transition-state theory on r2SCAN+rVV10 gives benzenethiol adsorbed on a-SiO2 (4.1 OH/nm²) (1.45 nm² cell, gas at 10 Pa) (remark: not checked against measurements; one patch of a glass that a learned potential made; the slab has a lower form) a lg θ_eq for molecular adsorption at 250 °C, with no reactions considered of -5.1.
transition-state theory on r2SCAN+rVV10 gives bis(ethylcyclopentadienyl)ruthenium adsorbed on a full inhibitor layer of 2,2,6,6-tetramethyl-3,5-heptanedione (enol) (bound by Hthd → C11H19O2* + ½ H2; 1.9 per nm²), less one molecule per cell, on bare Ru(0001) (1.57 nm² cell, gas at 10 Pa) (remark: not checked against measurements; the inhibitors move aside, over an unknown barrier; with estimated vibrations) a lg θ_eq for molecular adsorption at 250 °C, with no reactions considered of -0.1.
transition-state theory on rev-vdW-DF2//r2SCAN+rVV10 gives HfCl4 adsorbed on a-Si3N4 surface bearing 4.3 NH2 groups and 4.3 NH groups per nm² (1.16 nm² cell, gas at 10 Pa) (remark: not checked against measurements; one patch of a glass that a learned potential made; the slab has a lower form) a lg θ_eq for molecular adsorption at 250 °C, with no reactions considered of 0.0.
transition-state theory on rev-vdW-DF2//r2SCAN+rVV10 gives MoO2Cl2 adsorbed on a full inhibitor layer of 1,2,4-triazole (bound by triazole → C2H2N3* + ½ H2; 5.6 per nm²), less one molecule per cell, on clean TiN(100) (1.78 nm² cell, gas at 10 Pa) (remark: not checked against measurements; with estimated vibrations) a lg θ_eq for molecular adsorption at 400 °C, with no reactions considered of -5.5.
transition-state theory on HSE06-D3(BJ)//r2SCAN+rVV10 predicts that HfI4 adsorbed on amorphous Al2O3 with 7.2 OH per nm² (1.11 nm² cell, gas at 10 Pa) (remark: not checked against measurements; includes a surface proton's move; one patch of a glass that a learned potential made; the slab has a lower form) has a lg θ_eq for molecular adsorption at 250 °C, with no reactions considered of 0.0.
transition-state theory on r2SCAN+rVV10 gives tetraisopropoxohafnium adsorbed on a full inhibitor layer of acetylacetone (enol) (bound by Hacac → C5H7O2* + ½ H2; 2.7 per nm²), less one molecule per cell, on clean Cu(111) surface (1.48 nm² cell, gas at 10 Pa) (remark: not checked against measurements; with estimated vibrations) a lg θ_eq for molecular adsorption at 250 °C, with no reactions considered of -6.3.
transition-state theory on r2SCAN+rVV10 predicts that MoCl5 adsorbed on a full inhibitor layer of butyl(dimethylamino)dimethylsilane (bound by SiMe2(nBu)(NMe2) → SiC8H20N* + ½ H2; 2.0 per nm²) on clean W(110) surface (1.48 nm² cell, gas at 10 Pa) (remark: not checked against measurements; the inhibitors move aside, over an unknown barrier; with estimated vibrations) has a lg θ_eq for molecular adsorption at 400 °C, with no reactions considered of 0.0.